Computed values

At the PBEsol on r2SCAN geometries level, one impact of a neutral 25 eV Ne atom on Br-terminated Si(100)-(2×1) (one Br per dimer atom) (incident along the normal, on a line that passes 0.93 Å from Br 2.1 Å above the top and 0.70 Å from Si at the top, slab at 0 K, at the moment of the greatest force on the projectile) (remark: not checked against measurements; one trajectory, not a mean) shows a potential energy (relative to the slab at rest and the projectile far away) of 11.97 eV.